Calculated properties

Mo3N2 (R-3c), (10-11)-oriented surface, slab thickness = 4.2 Å by HSE03 -> D(E) averaged from about 0.2 eV below to about 0.2 eV above EF 0.412 states/eV per atom
CdZnSiO4 (Cm), neutral O vacancy defect (VO) (site 2 of 6), calculated in a cell of 28 atoms by HSE -> theoretical max. energy gap near EF 2.377 eV, theoretical occupied-unoccupied gap 2.377 eV
Ga4P3Sb (Cm), (010)-oriented surface, slab thickness = 4.0 Å by HSE -> CBM depth below vacuum 3.43 eV
Sc2RhGeSi (C2/m) by HSE -> D(E) averaged from about 0.2 eV below to about 0.2 eV above EF 0.382 states/eV per atom
LuMn4Al8 (C2/m), Pb substituting for Al (PbAl) (14-fold site), substitution level 1/16 by r2SCAN+rVV10 -> ΔE_sub 1.85 eV
In3Ga3As2Sb4 (P3m1), Pb substituting for In (site 1 of 3), 1 in 9 by r²SCAN (remark: doubtful) -> ΔE_sub 1.02 eV
Ta2Fe3Co (P63/mmc), (10-10)-oriented surface, slab thickness = 4.1 Å by r²SCAN -> net magnetization 1.54 Bohr magnetons per atom
In3NP2 (I-4m2), O substituting for P, 1 in 10 by r²SCAN -> ΔE_sub -1.65 eV